Compound; Case; Theory; Remark; Result
aqueous cleavage of the Si-Si bond of Si(BH3⁻)(SiH3)(OH)-SiH3 (a cluster model of silicon with boron) by HF2⁻; 3 further explicit waters, etchant at 1 mol/L, direct path with no adduct; LC-ωPBE-D3(BJ)/SMD//B3LYP-D4; "this method missed its lab check; the change with temperature is unreliable; continuum solvation is poor at so high a charge"; per-bond log10 TST rate (rate in s⁻¹) for 1 M etchant at T = 80 °C -4.7
aqueous cleavage of the Si-O bond of Si((CH2)3NH2)(OH)2-OSiH3 (a cluster model of a low-k film or a silane's monolayer) by HF with H3O⁺; 3 further explicit waters, etchant at 1 mol/L, its parts already together, associative path; ωB97M-V/C-PCM//B3LYP-D4; "this method missed its lab check; the change with temperature is unreliable"; base-10 logarithm of the per-bond Eyring rate in s⁻¹ at 80 °C and a pre-associated etchant concentration of 1 mol L⁻¹ 7.0
wet-etch reaction in which aqueous OH⁻ breaks the Si-Si bond of silicon modeled as a Si(OH)3-SiH3 cluster; 2 further explicit waters, etchant at 1 mol/L, associative path; ωB97M-V/C-PCM//B3LYP-D4; "this method missed its lab check; the change with temperature is unreliable"; per-bond log10 TST rate (rate in s⁻¹) for 1 M etchant at T = 80 °C 6.2
Si–Cl bond cleavage in SiH3-Cl by HF in aqueous solution; 3 further explicit waters, etchant at 1 mol/L, associative path; PBE0-D3(BJ)/SMD//B3LYP-D4; "this method missed its lab check; the change with temperature is unreliable; rough, as its top isn't a saddle"; per-bond log10 TST rate (rate in s⁻¹) for 1 M etchant at T = 80 °C 5.4
Si-O bond-breaking reaction in wet etching of borosilicate glass (modeled as a SiF3-OB(OH)2 cluster) by aqueous HF; 3 further explicit waters, etchant at 1 mol/L, associative path; DLPNO-CCSD(T)/CBS//B3LYP-D4 plus ωB97M-V/SMD solvation; "this method missed its lab check; the change with temperature is unreliable"; per-bond log10 TST rate (rate in s⁻¹) for 1 M etchant at T = 80 °C 5.7
Si–Si bond-breaking reaction of F⁻ with Si(GeH3)2(OH)-SiH3, a cluster model for SiGe, in water; 3 further explicit waters, etchant at 1 mol/L, associative path; LC-ωPBE-D3(BJ)/SMD//B3LYP-D4; "this method missed its lab check; the change with temperature is unreliable"; per-bond log10 TST rate (rate in s⁻¹) for 1 M etchant at T = 80 °C -2.3
Si-O bond breaking by F⁻ in the water-solvated Si(OSiH3)2(CH3)-OSiH3 cluster model of a low-dielectric-constant organosilicate; 3 further explicit waters, etchant at 1 mol/L, associative path; DLPNO-CCSD(T)/CBS//B3LYP-D4 plus ωB97M-V/SMD solvation; "this method missed its lab check; the change with temperature is unreliable"; per-bond log10 TST rate (rate in s⁻¹) for 1 M etchant at T = 80 °C -1.9
Si-C cleavage by HF(aq) in Si(OH)3-CH2CH2SiH3 (cluster model for SiC or SiCO); 3 further explicit waters, etchant at 1 mol/L, associative path; PBE0-D3(BJ)/SMD//B3LYP-D4; "this method missed its lab check; the change with temperature is unreliable"; per-bond log10 TST rate (rate in s⁻¹) for 1 M etchant at T = 80 °C -12.8